Calculated properties

Compound	Symmetry	Case	Method	Result
Y3ZrO	Pm-3m	-	GGA-PBEsol	near-Fermi-level density of states (DOS, window half-width ≈ 0.2 eV) 1.132 states/eV per atom; shear modulus (VRH average) 38.78 GPa; aggregate Young's modulus Y (VRH) 100.3 GPa; stiffness matrix element C11 109.2 GPa; stiffness matrix element C12 66.92 GPa; stiffness matrix element C44 58.19 GPa
STeTi	C2/m	-	r²SCAN	near-Fermi-level density of states (DOS, window half-width ≈ 0.2 eV) 0.271 states/eV per atom
SrPdCuGe2	I-4m2	-	HSE	near-Fermi-level density of states (DOS, window half-width ≈ 0.2 eV) 0.359 states/eV per atom; shear modulus (VRH average) 37.17 GPa; aggregate Young's modulus Y (VRH) 96.74 GPa; stiffness matrix element C11 144.6 GPa; stiffness matrix element C12 30.52 GPa; stiffness matrix element C13 64.33 GPa
La4AsPI4	C2/m	on the lattice of La4AsPBr4	rVV10	near-Fermi-level density of states (DOS, window half-width ≈ 0.2 eV) 0.368 states/eV per atom